| Formula | Case | Method | Remark | Core-level Cu 2p3/2 binding energy (from the Fermi level, calibrated to one measured line) [eV] | Core-level Cu 2p3/2 binding-energy shift (relative to the substrate's own line) [eV] |
|---|---|---|---|---|---|
| adsorbate-free Cu (111) facet | surface Cu atom (bonded to 9 Cu, and to I of the adsorbate; level with the adsorbate-free surface's top heavy atom; one of 10 alike) beside reacted SnI4 (split into I2Sn (on Cu) and 2 × I (on Cu)), coverage 1.14 per nm² | PBEsol ΔSCF on r²SCAN+rVV10 geometries | its lab check passed, but had no case like this; other products may be lower | 932.72 | -0.09 |